1. BaNiSn₂ (11-20) surface [R-3m], 8.7 Å thick layer: HSE06 work function 3.40 eV
2. TaH2, (111) film, about 10 Å thick, with N for the outermost H: vdW-DF3-opt2 work function 5.33 eV
3. VIr₅ (010) surface [Cmmm], 11.4 Å thick layer: HSE06 work function 5.04 eV
4. Fe4Co3 [R-3m], (0001) surface, 17.0 Å film: HSEsol work function 4.04 eV
5. Pd₈AuSn₆ (11-20) surface [R-3], 7.8 Å thick layer: r²SCAN work function 4.48 eV
6. TaNb₂Ge₆ (001) surface [C222], 13.5 Å thick layer: BEEF-vdW work function 4.43 eV
7. Ag₄Cu (001) surface [C2/c], 9.2 Å thick layer: PBEsol work function 4.67 eV
8. Au6CuSn12 [R-3], (11-20) surface, 12.1 Å film: r²SCAN work function 4.21 eV
9. ScAgCuIn (110) surface [F-43m], 6.9 Å thick layer: r²SCAN work function 4.22 eV
10. RuCo5Ni [R3m], (11-20) surface, 3.8 Å film: r²SCAN work function 4.20 eV
11. Ti2Ni2GeSi [Pmc21], (010) surface, 7.0 Å film: vdW-DF-cx work function 3.73 eV
12. Mg₂NiGa₃, (010) thin film, film thickness ~8 Å, plane indexed on the ordered lattice, In replacing the outermost Mg atoms: HSE06 (remark: doubtful) work function 4.13 eV
13. CoAsTe [P213], (001) surface, 8.9 Å film: LDA work function 4.85 eV
14. Zr₂CoSi₂ (010) surface [C2/m], 7.7 Å thick layer: HSE12s work function 4.17 eV
15. Mg₃Ga, (111) thin film, thickness ~12 Å, Al replacing the outermost Ga atoms: PBEsol work function 3.78 eV
16. FeB-type TiSi (110) surface [Pnma], 9.5 Å thick layer: LDA work function 4.28 eV
17. CaCoSi (100) surface [P4/nmm], 5.8 Å thick layer: r²SCAN+rVV10 work function 2.88 eV
18. Hf₂Ge (100) surface [I4/mcm], 9.8 Å thick layer: PBEsol work function 3.17 eV
19. Sc2ZrN3 [Immm], (001) surface, 14.3 Å film: r²SCAN work function 2.23 eV
20. Ca₂Ni₂Zn (100) surface [Immm], 6.1 Å thick layer: PBEsol work function 3.37 eV
21. SrAgVTe₃ (010) surface [P2₁/m], 4.2 Å thick layer: PBEsol work function 4.22 eV
22. CuPSe (001) surface [Pnma], 8.0 Å thick layer: r²SCAN+SOC work function 5.18 eV
23. SrMg₂InGe (100) surface [I4mm], 4.5 Å thick layer: r²SCAN+SOC work function 3.09 eV
24. HfSi₂ (11-20) surface [P6₂22], 10.6 Å thick layer: MS-B86bl work function 3.26 eV [lab value: HfSi2 (Cmcm): work function 4.51 eV (298 K)]
25. Ti₄FeZn (110) surface [P4/mmm], 8.3 Å thick layer: MS0 (remark: doubtful) work function 3.95 eV
26. YPd₆Zn₅, (010) thin film, ~12 Å thick ({110} of the parent tetragonal lattice), outermost Pd replaced by Ni: r²SCAN work function 4.39 eV
27. Ba₂CaCu₂ZnO₆ (101) surface [P4/mmm], 11.0 Å thick layer: EV93 (remark: doubtful) work function 2.80 eV
28. ScCo₆Ge₄Si₂ (10-11) surface [P6/mmm], 11.2 Å thick layer: PBEsol work function 4.92 eV
29. CrGe2 [Pnma], (001) surface, 4.1 Å film: HSE12 (remark: doubtful) work function 4.39 eV
30. MgZrCo₂ (110) surface [Fm-3m], 4.3 Å thick layer: LDA work function 3.98 eV
31. NbRuAu (100) surface [Cmcm], 7.6 Å thick layer: vdW-DF work function 3.85 eV
32. HfCrRuAl (110) surface [F-43m], 19.8 Å thick layer: mBEEF work function 4.48 eV